{"formula": "CaTiF6", "sg": "R-3", "case": "neutral Ca-site vacancy (VCa), calculated in a cell of 32 atoms", "xc": "DFT-HSE06", "remark": "doubtful: the run may have ended in a false, metastable or unconverged electronic or spin state", "calculated largest gap near E_F [eV]": 4.610, "calculated gap between the highest occupied and lowest unoccupied levels [eV]": 0.875, "maximum site-projected spin moment [μB]": 0.281}
{"formula": "Nb3Au2", "sg": "I4/mmm", "case": "(110) surface, 9.5 Å film", "xc": "DFT-HSE06", "calculated band-gap energy [eV]": 0.00}
{"formula": "TiCu5Ag3", "sg": "Imm2", "xc": "PET-OMat-S (machine-learned potential)", "Debye temperature (elastic) [K]": 239.2}
{"formula": "Y4SnN2S", "sg": "P-6m2", "case": "neutral N-site vacancy (VN), relative to the pure elements, supercell of 32 atoms", "xc": "DFT (LDA)", "remark": "doubtful: it includes the strain energy of another functional's geometry", "defect formation energy [eV]": 5.33}
{"formula": "ScPd5Ag2", "sg": "I4/mmm", "xc": "DFT-PBEsol", "bulk elastic modulus [GPa]": 161}
{"formula": "MgTiFe4", "sg": "F-43m", "case": "Zn substituting for Mg, 1 in 4", "xc": "DFT-PBEsol", "remark": "doubtful", "energy of substitution [eV]": -0.17}
{"formula": "(0001) Ag6Al surface", "sg": "R-3", "case": "7.0 Å thick film", "xc": "DFT-r2SCAN", "average nearest-neighbour interatomic distance [Å]": 2.829, "vertical distance between the film's topmost and bottommost nuclei [Å]": 4.830, "smallest interatomic separation [Å]": 2.808}
{"formula": "(100) ordered Mg0.8Zn0.2In surface", "sg": "P-1", "case": "10.1 Å thick film", "xc": "rev-vdW-DF2", "N(E) within ~0.2 eV of E_F [states/eV per atom]": 0.397}
{"formula": "Au4Cu2LiZn2", "sg": "C2/m", "xc": "vdW-DF3-opt1", "calculated band-gap energy [eV]": 0.00}
{"formula": "(10-10) Ba2MgF6 surface", "sg": "P-3m1", "case": "9.9 Å thick film", "xc": "r2SCAN+SOC", "calculated lowest direct band-gap energy E_dir [eV]": 5.984}
{"formula": "V4InC2Sb", "sg": "P-6m2", "case": "(11-20) surface, 4.6 Å film", "xc": "HISS", "remark": "doubtful: it includes the strain energy of another functional's geometry", "surface formation energy [J/m2]": 1.89}
{"formula": "Ca4PoTe3", "sg": "Pm-3m", "xc": "PET-MAD-S 1.6 (machine-learned potential)", "heat of formation [eV atom⁻¹]": -1.86}
{"formula": "stannite-type Cu2HgSnTe4", "case": "Bi-for-Sn substitution (BiSn), site fraction 1/4", "xc": "DFT-HSE06", "remark": "doubtful: it includes the strain energy of another functional's geometry", "energy of substitution [eV]": 0.92}
{"formula": "Ti3Pb", "sg": "Cmcm", "xc": "r2SCAN+rVV10", "N(E) within ~0.4 eV of E_F [states/eV per atom]": 1.104}
{"formula": "Ca2Pt4Ga3Al", "sg": "P-4m2", "case": "neutral Ca interstitial, 30-atom cell, from the pure elements", "xc": "DFT-r2SCAN", "defect formation energy [eV]": 3.07}
{"formula": "Cd2HgO3", "sg": "R-3m", "case": "Au substituting for Cd, 1 in 8", "xc": "DFT-HSE06", "calculated largest gap near E_F [eV]": 1.184, "calculated gap between the highest occupied and lowest unoccupied levels [eV]": 0.000}